## InGaZnO4 quenched into the amorphous state at 3 K ps⁻¹, In atom (bonded to 6 O at 2.05 to 2.25 Å), sample 4, generated by quenching, no defect introduced
LAK on r²SCAN geometries results
remark: such values missed their lab check, which had only other elements; a learned potential made the glass
quadrupole coupling C_Q of ¹¹⁵In: 167 MHz

## tetragonal germania, C_i migration, path: the lowest for long-range travel, charge +2
r2SCAN meta-GGA results
remark: not checked against measurements
migration barrier at a hydrostatic volume change of -1.5%: 3.184 eV
migration barrier at a hydrostatic volume change of +1.5%: 3.128 eV
migration barrier at -2% biaxial strain in the (001) plane: 3.086 eV
migration barrier at +2% biaxial strain in the (001) plane: 3.135 eV
migration barrier at -1% strain under uniaxial stress along [100] in the most favourable orientation: 3.204 eV
migration barrier at +1% strain under uniaxial stress along [100] in the most favourable orientation: 3.211 eV

## aqueous conversion of [Sn(C2H3O2)(OH)3(H2O)2] (octahedral, singlet, ligand bound by 1 carboxyl O) to [Sn(C2H3O2)(OH)3(H2O)] (octahedral, singlet, ligand bound by 2 carboxyl O), balanced by liquid water; ligand, in any protonation state: acetate
ωB97M-V/SMD//B3LYP-D4 with 12 explicit outer waters and a learned potential's vibrations results
remark: not checked against measurements; unsure by about 10 kJ/mol
standard Gibbs energy change at 25 °C: 10.0 kJ/mol

## alpha-quartz silica, Au at an interstitial site, total spin moment of 0 μB in the +1 charge state and 1 μB in the 0 charge state
HSE06 hybrid DFT results
remark: one charge is never the lowest (negative U)
transition level above valence band (+1/0): 5.16 eV
transition level below conduction band (+1/0): 2.66 eV

## bare Rh(111), Cl atom (bonded to 3 Rh of the surface) of the adsorbed product of the step MoCl5 → MoCl4* + Cl*, coverage 1.01 per nm²
r²SCAN ΔSCF on r²SCAN+rVV10 geometries results
remark: not checked against measurements; the product may have lower forms
core-level Cl 2p3/2 binding-energy shift (relative to Cl bonded to H in gaseous HCl, after adding the adsorbate-free surface's work function): -3.76 eV
initial-state part of the Cl 2p3/2 shift (relative to Cl bonded to H in gaseous HCl, after adding the adsorbate-free surface's work function): 0.90 eV
final-state (screening) part of the Cl 2p3/2 shift (relative to Cl bonded to H in gaseous HCl, after adding the adsorbate-free surface's work function): -4.66 eV

## clean (110) surface of tungsten, HfCl4 adsorbed on a full inhibitor layer of 1,3-diisopropylimidazol-2-ylidene (bound by IiPr → C9H15N2* + ½ H2; 1.3 per nm²), 10 Pa gas pressure, 1.48 nm² cell
transition-state theory on optB88-vdW//r²SCAN+rVV10 results
remark: not checked against measurements; with estimated vibrations
log10 of the equilibrium fractional coverage by the intact molecule, ignoring reactions (250 °C): 0.0

## GaP (gallium phosphide), In incorporated on the Ga sublattice, lowest formation energy configuration for each q
HSE06 hybrid DFT results
remark: not checked against measurements
relaxation volume (charge 0): 9.6 Å³
slope of the formation energy with tensile biaxial strain in the (001) plane (charge 0): -60 meV/%
slope of the formation energy with tensile strain under uniaxial stress along [110] (charge 0): -29 meV/%

## bare Ru(0001), reaction Hf(NMe2)4 → C8H23HfN4* + H* (by C-H scission; Hf(NMe2)4 = tetrakis(dimethylamido)hafnium) at a full inhibitor layer of iodoethane (bound by EtI → C2H4* + I* + ½ H2; 2.5 per nm²), 1.57 nm² cell, gas at 10 Pa
transition-state theory on r²SCAN+rVV10 results
remark: not checked against measurements; with estimated vibrations
Arrhenius activation energy of the reaction from the adsorbed state (250 °C): 0.60 eV
log10 of the prefactor of the reaction from the adsorbed state in s⁻¹ (250 °C): 8.6
log10 of the rate constant of the reaction from the adsorbed state in s⁻¹ (250 °C): 2.9
log10 of the reverse rate constant in s⁻¹ (250 °C): 10.7
log10 of the reaction probability per collision (250 °C): -7.6